Calculated properties

According to r²SCAN, Rb2TlP7 in P1 has an electronic permittivity by r2SCAN of 5.73.

When MgSe (rock-salt, Fm-3m) is measured, the electronic permittivity is 5.95. At the r²SCAN level, wurtzite MgSe in P6₃mc shows an electronic permittivity by r2SCAN of 4.24.

At the r²SCAN level, MgGe₂F₆ in Pmn2₁ shows an electronic permittivity by r2SCAN of 2.51.

According to r²SCAN, AlAsO4 in I-4 has an electronic permittivity by r2SCAN of 2.30.

According to r²SCAN, Li₂BeSe₂ in Ibam has an electronic permittivity by r2SCAN of 4.99.

According to r²SCAN, Mg₇BeSi₁₆O₄₀ in P2 has an electronic permittivity by r2SCAN of 2.22.

According to r²SCAN, Cs₃KHf₂O₆ in Ama2 has an electronic permittivity by r2SCAN of 3.19.

According to r²SCAN, BeGa₄S₇ in C2 has an electronic permittivity by r2SCAN of 5.56.

At the r²SCAN level, NaAsSeS in Pm shows an electronic permittivity by r2SCAN of 12.01.

At the r²SCAN level, Cu2BeSiSe4 in I-4 shows an electronic permittivity by r2SCAN of 7.95.

According to r²SCAN, Cs₅SnP₃ in P2₁/c has an electronic permittivity by r2SCAN of 6.15.

In the lab, V2O5 (Pmmn) shows an electronic permittivity of 4. At the r²SCAN level, β-V₂O₅ in P2₁/m shows an electronic permittivity by r2SCAN of 6.11.

At the r²SCAN level, SrZn₂F₆ in P3̄1m shows an electronic permittivity by r2SCAN of 2.18.

According to r²SCAN, Mg₂BeS₃ in Imm2 has an electronic permittivity by r2SCAN of 4.14.

At the r²SCAN level, CsYP₂Se₆ in P312 shows an electronic permittivity by r2SCAN of 4.53.

At the r²SCAN level, CaGeO₃ perovskite in Pnma shows an electronic permittivity by r2SCAN of 4.09.

At the r²SCAN level, SrThAs₂ in R3̄m shows an electronic permittivity by r2SCAN of 11.26.

According to r²SCAN, ThZrSe₆ in Pm has an electronic permittivity by r2SCAN of 7.60.

According to r²SCAN, RbBiO₂ in Pbcm has an electronic permittivity by r2SCAN of 3.64.

According to r²SCAN, CuZn₂AlS₄ in I4̄ has an electronic permittivity by r2SCAN of 5.72.

At the r²SCAN level, LiHgPS₄ in I4̄ shows an electronic permittivity by r2SCAN of 5.82.

According to r²SCAN, Mg₂Sb₃(BF₄)₄F₉ in P3 has an electronic permittivity by r2SCAN of 2.22.

Experiment gives ZrO2 (phase not stated) an electronic permittivity of 4.8 (refractive index squared). At the r²SCAN level, anatase-type ZrO₂ in I4₁/amd shows an electronic permittivity by r2SCAN of 4.12.

At the r²SCAN level, sillimanite (Al₂SiO₅) shows an electronic permittivity by r2SCAN of 2.74.